{"compound": "C2N3Nb2Ti3", "space_group": "Imm2, #44", "system": "under biaxial strain of -0.75% in the (001) plane", "method": "GGA-PBEsol", "density of states within about 0.2 eV of the Fermi level [states/eV per atom]": 0.386, "energy relative to the unstrained cell [meV/atom]": 2.228, "mean in-plane stress, positive in tension [GPa]": -4.602}
{"compound": "β-Sn", "space_group": "I41/amd", "system": "-2.4% uniaxial strain along [110], other dimensions held", "method": "GGA-PBEsol", "density of states within about 0.2 eV of the Fermi level [states/eV per atom]": 0.454, "mean Fermi velocity [10⁵ m/s]": 13.18, "energy relative to the unstrained cell [meV/atom]": 4.984, "uniaxial stress, positive in tension [GPa]": -2.567}